Calculated properties

C10H10Cl4OTi2 [P2_1/c, no. 14] by r²SCAN+rVV10 → electron m* at 2° relative to the a axis 4.5 m₀, conduction-band effective mass along b 28 m₀
PuPb2RbBr8 [P2/m, no. 10] by r²SCAN+U → ⟨q_Bader⟩(Rb) 0.85 e, ⟨q_Bader⟩(Pb) 1.25 e, ⟨q_Bader⟩(Pu) 1.96 e, ⟨q_Bader⟩(Br) -0.66 e